Computed values

GeCl2 adsorbed on bare Cu(111), coverage 1.14 per nm², reacted: split into Ge (on Cu) and 2 × Cl (on Cu), 2 Ge-Cl bonds opened by rev-vdW-DF2 (remark: the same calculation in r2SCAN+rVV10 missed its lab check; other products may be lower) => reactive adsorption energy from the gas (negative if exothermic) -2.01 eV
acetylacetone (enol) adsorbed on bare monoclinic ZrO2(-111), coverage 0.75 per nm², reacted: split into C5H7O2 (on Zr) and H (on O), 1 O-H bond opened by RPBE-D3//r2SCAN+rVV10 (remark: other products may be lower) => reactive adsorption energy from the gas (negative if exothermic) -2.06 eV